Relaxed structures from a DFT study of a free-standing (100) film of 6 cation layers cut from cubic (Fm-3m) HfO2; with 1 H2O taken up on each face per 25 Å² cell

They can include metastable forms, forms that only their symmetry keeps from distorting, and reference structures, such as a clean host or a free molecule. Many lattices were held, and may come from another functional. Learned potentials proposed many of the starting structures, and made any amorphous part.

A film (4 H, 12 Hf and 26 O atoms), relaxed in r2SCAN+rVV10:
42
Lattice="5.0398 0 0 0 5.0398 0 0 0 30.6" pbc="T T F"
H 3.022 0.396 6.982
O 3.512 1.02 7.518
H 0.262 2.308 7.452
O 0.983 1.665 7.657
O 4.141 3.582 7.982
Hf 2.592 2.518 8.691
Hf 4.939 0.147 8.873
O 1.698 4.246 9.29
O 3.763 1.529 10.029
O 1.233 1.504 10.245
O 4.222 4.169 10.631
Hf 2.453 0.152 11.207
Hf 4.979 2.493 11.552
O 1.736 3.508 12.052
O 3.698 1.121 12.594
O 1.183 1.144 12.81
O 4.257 3.496 13.29
Hf 2.444 2.505 13.825
Hf 4.957 0.155 14.164
O 1.734 4.201 14.686
O 3.7 1.527 15.199
O 1.18 1.527 15.4
O 4.254 4.201 15.914
Hf 2.437 0.156 16.436
Hf 4.964 2.505 16.775
O 1.737 3.497 17.31
O 3.703 1.145 17.79
O 1.178 1.122 18.006
O 4.256 3.509 18.548
Hf 2.459 2.493 19.047
Hf 4.973 0.153 19.393
O 1.702 4.17 19.969
O 3.754 1.505 20.355
O 1.243 1.53 20.571
O 4.219 4.247 21.31
Hf 2.42 0.148 21.727
Hf 0.072 2.52 21.909
O 1.622 3.583 22.618
O 3.503 1.667 22.943
O 0.992 1.022 23.082
H 2.782 2.31 23.147
H 0.502 0.398 23.618

A film (4 H, 12 Hf and 26 O atoms), relaxed in r2SCAN+rVV10:
42
Lattice="5.0398 0 0 0 5.0398 0 0 0 30.7" pbc="T T F"
H 1.026 2.914 6.983
H 2.806 0.32 7.528
O 1.56 3.5 7.521
O 2.167 1.011 7.821
O 4.073 4.122 7.821
Hf 3.041 2.712 8.825
Hf 0.547 4.927 8.753
O 4.767 1.656 9.277
O 1.819 3.935 10.02
O 2.161 1.473 10.424
O 4.314 3.929 10.445
Hf 0.592 2.488 11.201
Hf 2.885 4.972 11.591
O 4.435 1.178 12.107
O 1.375 3.84 12.584
O 1.791 1.316 12.962
O 3.811 3.995 13.237
Hf 0.251 0.265 13.872
Hf 2.501 2.801 14.239
O 3.988 1.505 14.805
O 1.006 3.873 15.219
O 1.346 1.335 15.535
O 3.475 3.796 15.912
Hf 4.868 2.402 16.524
Hf 2.142 4.953 16.869
O 3.282 1.546 17.493
O 0.806 3.677 17.839
O 0.819 1.15 18.123
O 3.195 4.165 18.622
Hf 2.195 2.403 19.14
Hf 4.816 4.983 19.488
O 3.835 1.674 20.115
O 1.154 3.728 20.41
O 1.216 1.217 20.68
O 3.909 4.202 21.41
Hf 4.981 2.446 21.856
Hf 2.124 4.956 21.99
O 3.25 1.598 22.807
O 1.31 3.462 22.957
H 2.56 2.237 23.113
O 0.687 0.956 23.17
H 0.097 0.438 23.717

A film (4 H, 12 Hf and 26 O atoms), relaxed in r2SCAN+rVV10:
42
Lattice="5.0398 0 0 0 5.0398 0 0 0 30.7" pbc="T T F"
H 2.571 4.952 7.014
H 0.749 2.58 7.481
O 1.965 4.46 7.568
O 1.388 1.894 7.764
O 4.38 3.904 7.884
Hf 0.478 0.215 8.775
Hf 2.884 3.018 8.86
O 4.141 1.558 9.427
O 1.361 3.837 10.036
O 1.502 1.277 10.354
O 3.862 3.975 10.551
Hf 0.093 2.446 11.244
Hf 2.415 4.967 11.626
O 3.523 1.625 12.17
O 1.055 3.684 12.626
O 1.11 1.166 12.903
O 3.467 4.185 13.32
Hf 2.468 2.413 13.892
Hf 0.092 4.94 14.227
O 4.134 1.685 14.782
O 1.467 3.68 15.244
O 1.471 1.159 15.482
O 4.136 4.213 15.972
Hf 0.112 2.419 16.51
Hf 2.45 4.941 16.841
O 3.46 1.703 17.394
O 1.102 3.684 17.85
O 1.078 1.16 18.082
O 3.459 4.24 18.622
Hf 2.466 2.428 19.115
Hf 0.078 4.992 19.471
O 4.138 1.713 20.055
O 1.445 3.74 20.409
O 1.509 1.227 20.651
O 4.199 4.225 21.396
Hf 0.228 2.461 21.828
Hf 2.409 4.965 21.973
O 3.532 1.617 22.77
O 1.592 3.472 22.943
O 0.969 0.97 23.143
H 2.843 2.257 23.077
H 0.376 0.45 23.686

A film (4 H, 12 Hf and 26 O atoms), relaxed in r2SCAN+rVV10:
42
Lattice="5.0398 0 0 0 5.0398 0 0 0 30.7" pbc="T T F"
H 1.789 4.743 7.008
H 0.007 2.313 7.548
O 1.251 4.168 7.552
O 0.642 1.62 7.842
O 3.772 3.549 7.856
Hf 2.26 2.743 8.797
Hf 4.808 4.967 8.846
O 3.091 0.978 9.328
O 0.975 3.752 10.05
O 0.67 1.179 10.435
O 3.508 3.714 10.473
Hf 2.208 0.136 11.251
Hf 4.953 2.695 11.607
O 3.459 1.411 12.169
O 1.387 3.805 12.614
O 1.068 1.276 12.941
O 3.939 3.759 13.208
Hf 2.57 2.346 13.892
Hf 0.24 4.885 14.229
O 4.155 1.488 14.836
O 1.584 3.61 15.23
O 1.561 1.084 15.505
O 4.22 4.077 15.939
Hf 0.199 2.33 16.512
Hf 2.57 4.859 16.84
O 3.579 1.595 17.426
O 1.215 3.595 17.834
O 1.187 1.073 18.094
O 3.574 4.141 18.614
Hf 2.562 2.344 19.123
Hf 0.177 4.915 19.474
O 4.232 1.623 20.071
O 1.544 3.664 20.407
O 1.606 1.15 20.662
O 4.295 4.14 21.401
Hf 0.324 2.38 21.836
Hf 2.508 4.886 21.979
O 3.631 1.535 22.782
O 1.692 3.392 22.945
H 2.941 2.176 23.087
O 1.068 0.889 23.152
H 0.475 0.367 23.692

A film (4 H, 12 Hf and 26 O atoms), relaxed in r2SCAN+rVV10:
42
Lattice="5.0398 0 0 0 5.0398 0 0 0 30.4" pbc="T T F"
H 1.691 3.973 7.002
H 0.007 1.946 7.136
O 4.367 1.299 7.414
O 1.891 0.513 7.542
O 1.24 3.257 7.514
Hf 2.692 2.05 8.449
Hf 0.344 4.966 8.699
O 4.033 3.478 9.163
O 1.28 1.435 9.847
O 3.802 1.05 10.023
O 1.311 3.956 10.295
Hf 4.873 2.623 10.957
Hf 2.362 0.276 11.386
O 4.017 4.188 11.953
O 1.071 1.642 12.378
O 3.602 1.606 12.615
O 1.485 4.216 12.977
Hf 4.88 0.269 13.619
Hf 2.327 2.616 13.954
O 3.73 3.982 14.632
O 1.243 1.13 14.96
O 3.775 1.418 15.216
O 1.316 3.59 15.576
Hf 2.7 4.975 16.235
Hf 0.139 2.272 16.565
O 3.544 3.386 17.245
O 1.415 0.931 17.547
O 3.944 0.903 17.803
O 0.973 3.356 18.26
Hf 2.663 2.267 18.811
Hf 0.131 4.933 19.226
O 3.579 3.706 19.995
O 1.292 1.37 20.112
O 3.815 1.17 20.314
O 0.946 4.044 21.024
Hf 2.41 0.336 21.609
Hf 4.606 2.608 21.59
O 3.083 1.9 22.627
O 3.869 4.303 22.681
O 0.725 1.198 22.759
H 4.535 4.971 22.955
H 1.291 1.662 23.398
